First-principles data

[rigid-ion Morse (force field)] Mg4SnSiO8 [P2/m]: VRH shear modulus G = 76.13 GPa, aggregate Young's modulus Y (VRH) = 196.6 GPa, Poisson's ratio (Hill) = 0.291, polycrystalline P-wave velocity = 7.758 km/s, transverse wave speed cT in a polycrystalline solid = 4.210 km/s, Debye temperature from elastic constants = 643.3 K
[SevenNet-0 (machine-learned potential)] MgZn3Se4 [R3m]: VRH shear modulus G = 20.93 GPa, aggregate Young's modulus Y (VRH) = 55.61 GPa, single-crystal elastic constant C11 = 86.95 GPa, single-crystal elastic constant C12 = 39.42 GPa, single-crystal elastic constant C13 = 33.81 GPa, single-crystal elastic constant C33 = 99.01 GPa